* c-[C(CH(CH3)2)CH2CH2CH(CH3)CH2CH2]* → c-[C(CH(CH3)2)CH2CH2CH(CH3)CH2CH]* + H* on Ru(0001): rev-vdW-DF2 C-H distance in the transition state (breaking bond) 1.18 Å, magnitude of the transition state's imaginary frequency (rigid slab) 261 cm-1, net Bader charge on the adsorbate in the transition state -0.07 e, zero-point correction to the forward barrier -0.05 eV